Computed values

r2SCAN predicts that Na$_{3}$AlB$_{4}$O$_{9}$ (space group P2$_{1}$/m) has a nearest neighbours (B–O) of 1.37 Å, a nearest neighbours (Al–O) of 1.75 Å and a nearest neighbours (Na–O) of 2.17 Å.
r²SCAN+rVV10 predicts that CsLiZrSe$_{3}$ (space group P2$_{1}$/m) has an energy above hull of 7 meV/atom, a cohesive energy of 4.34 eV/atom and a density of 4.55 g/cm³.
r2SCAN predicts that Ca$_{3}$In$_{2}$NpN$_{6}$ (space group C2/m) has a nearest neighbours (Np–N) of 2.17 Å, a nearest neighbours (In–N) of 2.34 Å and a nearest neighbours (Ca–N) of 2.42 Å.
r²SCAN+rVV10 gives CsLiPbCl$_{6}$ (space group P312) a mean Bader charge (Cs) of 0.90 e, a mean Bader charge (Li) of 0.91 e, a mean Bader charge (Pb) of 1.78 e and a mean Bader charge (Cl) of -0.60 e.
r²SCAN+rVV10 predicts that rhombohedral YK₂RbCl₆ (space group R3) has a computed least direct gap of 6.03 eV.
r²SCAN+rVV10 predicts that TlCeTeS (space group R3m) has a sizes of spin moments (with spin-orbit coupling, Ce) of 1.00 μB.
r²SCAN+rVV10 predicts that K$_{2}$CuIBr$_{6}$ (space group I4/mmm) has a nearest neighbours (Cu–Br) of 2.34 Å, a nearest neighbours (I–Br) of 2.75 Å and a nearest neighbours (K–Br) of 3.86 Å.
r²SCAN+rVV10 gives Rb2LiGeBr5 (space group Cmc21) an electron effective mass of 0.72 electron masses.
r2SCAN gives BiTiTaO$_{6}$ (space group P$\bar{3}$1c) an electron effective mass of 1.20 electron masses.
r2SCAN gives Ca2Rh4ZnSn3 (space group P-4m2) an interband ε2 (3 eV) of 8.2 and an interband ε2 (5 eV) of 4.9.
r2SCAN predicts that ScCuZn$_{3}$ (space group P2$_{1}$/m) has a quadrupole coupling size (Cu) of 13.8 MHz and a highest NQR line (Cu) of 6.88 MHz.
r²SCAN+U shifted to the HSE06 gap gives Na2Ba6Mn2Ta2O17 (space group P-3m1) an onset of direct absorption at 1 per μm of 3.48 eV, a computed onset above band gap of 0.10 eV, an onset of direct absorption at 10 per μm of 5.27 eV, a direct absorption at 589 nm of 0.00 per μm and an efficiency of an ideal solar cell 0.5 μm thick by direct absorption of 1.3 %.